First-principles data

With DFT-PBE, we obtain for a gold atom occupying a zinc lattice site in MgZnGe2O6 [R3] (1/4 substitution) a net magnetic moment of the simulation cell (spin only) of 1 μ_B and a max. atomic spin moment ms of 0.491 μ_B.

With PBE+D3(BJ), we obtain for an arsenic atom occupying a tellurium lattice site (next to 3 Mo) in WMoS3Te [P3m1] (x_As = 16.7%) (remark: doubtful: the k-mesh, or the interpolation on it, may be too coarse) a net magnetic moment of the simulation cell (spin only) of 0.375 μ_B and a max. atomic spin moment ms of 0.068 μ_B.